DFT results

- monoclinic hafnium oxide (P21/c, No. 14), complex of Hf-site La and the O vacancy (La_Hf–V_O), O site, CN = 3 (Hf), d_avg = 2.08 Å, M = 1 μB (q = +2), 0 μB (q = +1): HSE (remark: the host also self-traps holes; from an extrapolated curve; such barriers missed their lab check, and real ones can be far lower) height of the crossing point above the initial-state minimum in the configuration coordinate diagram, hole capture at q = +1 0.22 eV, nonradiative hole capture barrier in the Marcus approximation, charge state +1 before capture 0.24 eV
- c-silicon, complex of a substitutional Au dopant and a substitutional Sb dopant (Au_Si–Sb_Si), total magnetic moment 1 μB for q = +1 and 2 μB for q = 0: DD-r2SCAN (remark: the spin is unsure; from an extrapolated curve; such barriers missed their lab check, and real ones can be far lower) electron capture barrier E_b (classical, CCD, initial charge state q = +1) 1.52 eV, height of the crossing point above the initial-state minimum in the configuration coordinate diagram, hole capture at q = 0 0.09 eV
- 4H-silicon carbide, C-site Se (Se_C), h configuration on the C sublattice, M(q = +2) = 0 μ_B, M(q = +1) = 1 μ_B: HISS (remark: from an extrapolated curve; such barriers missed their lab check, and real ones can be far lower) electron capture barrier E_b (classical, CCD, initial charge state q = +2) 0.11 eV, Marcus electron-capture barrier, q = +2 0.01 eV, nonradiative hole capture barrier in the Marcus approximation, charge state +1 before capture 2.23 eV
- beta-silicon nitride, Si-site Sb (Sb_Si), total magnetic moment 0 μB for q = -1 and 1 μB for q = -2: DD-r2SCAN (remark: it has rearranged away from the named sites; such barriers missed their lab check, and real ones can be far lower) electron capture barrier E_b (classical, CCD, initial charge state q = -1) 0.02 eV, Marcus electron-capture barrier, q = -1 0.01 eV
- alpha-alumina (R-3c, No. 167), O-site Br (Br_O), total magnetic moment 0 μB for q = +1 and 1 μB for q = 0: r²SCAN (remark: one charge is never the lowest (negative U); one vibration describes it poorly; one charge would lose its carrier to a band; from an extrapolated curve; such barriers missed their lab check, and real ones can be far lower) electron capture barrier E_b (classical, CCD, initial charge state q = +1) 0.88 eV, Marcus electron-capture barrier, q = +1 0.72 eV, nonradiative hole capture barrier in the Marcus approximation, charge state 0 before capture 1.77 eV
- β-gallium oxide, C at an interstitial site (C_i), total magnetic moment 0 μB for q = +4 and 1 μB for q = +3: HSE (remark: one charge is never the lowest (negative U); from an extrapolated curve; such barriers missed their lab check, and real ones can be far lower) electron capture barrier E_b (classical, CCD, initial charge state q = +4) 0.05 eV, Marcus electron-capture barrier, q = +4 0.05 eV
- InGaZnO4 (IGZO) (P2/m, No. 10), complex of Ga-site Si and the O vacancy (Si_Ga–V_O), with an ordered cation distribution, O site with local environment 1 Ga + 3 In, mean neighbour distance 2.15 Å, net spin moment 1 μB when the charge is +2 and 0 μB when it is +1, in a metastable geometry when it is +1: HISS (remark: one charge is never the lowest (negative U); the pair isn't bound at some charges; such barriers missed their lab check, and real ones can be far lower) electron capture barrier E_b (classical, CCD, initial charge state q = +2) 0.01 eV, Marcus electron-capture barrier, q = +2 0.02 eV, height of the crossing point above the initial-state minimum in the configuration coordinate diagram, hole capture at q = +1 1.10 eV, nonradiative hole capture barrier in the Marcus approximation, charge state +1 before capture 1.38 eV
- wurtzite GaN (P63mc), Ag on Ga's site, net spin 2 μB at charge 0 and 1 μB at charge -1: DD-r2SCAN (remark: from an extrapolated curve; such barriers missed their lab check, and real ones can be far lower) electron capture barrier E_b (classical, CCD, initial charge state q = 0) 1.80 eV, height of the crossing point above the initial-state minimum in the configuration coordinate diagram, hole capture at q = -1 0.80 eV